Q: What does r2SCAN+rVV10 shifted to the HSE06 gap give for barium zirconium selenide (space group Pm$\bar{3}$m)?
A: The coefficient of direct absorption for 589 nm light is 20 per μm and the ideal PCE at 0.5 μm absorber thickness (direct transitions only) is 14.6 %.

Q: What does r2SCAN+rVV10 shifted to the HSE06 gap give for antiperovskite Rb$_{3}$OBr?
A: The coefficient of direct absorption for 589 nm light is 2.1 per μm and the ideal PCE at 0.5 μm absorber thickness (direct transitions only) is 25.6 %.

Q: What does r2SCAN+U+rVV10 shifted to the HSE06 gap give for Fr$_{2}$MnBr$_{6}$ (space group Fm$\bar{3}$m)?
A: The coefficient of direct absorption for 589 nm light is 37 per μm and the ideal PCE at 0.5 μm absorber thickness (direct transitions only) is 23.6 %.

Q: What does r2SCAN+rVV10 shifted to the HSE06 gap give for Ba$_{4}$TiP$_{4}$ (space group P$\bar{4}$3n)?
A: The coefficient of direct absorption for 589 nm light is 18 per μm and the ideal PCE at 0.5 μm absorber thickness (direct transitions only) is 28.3 %.

Q: What does r2SCAN+U shifted to the HSE06 gap give for Ra$_{2}$TaMoO$_{6}$ (space group Fm$\bar{3}$m)?
A: The coefficient of direct absorption for 589 nm light is 0.00 per μm and the ideal PCE at 0.5 μm absorber thickness (direct transitions only) is 2.5 %.

Q: What does r2SCAN+rVV10 shifted to the HSE06 gap give for AgBi$_{5}$Se$_{8}$ (space group F$\bar{4}$3m)?
A: The coefficient of direct absorption for 589 nm light is 9.8 per μm and the ideal PCE at 0.5 μm absorber thickness (direct transitions only) is 23.4 %.

Task: estimate the r2SCAN shifted to the HSE06 gap result for CdMnCr$_{4}$S$_{8}$ (space group F$\bar{4}$3m).
Answer: coefficient of direct absorption for 589 nm light 0.38 per μm and ideal PCE at 0.5 μm absorber thickness (direct transitions only) 14.9 %

Q: What does r2SCAN shifted to the HSE06 gap give for Eu3Sb5O12 (space group I-43m)?
A: The coefficient of direct absorption for 589 nm light is 0.00 per μm and the ideal PCE at 0.5 μm absorber thickness (direct transitions only) is 16.0 %.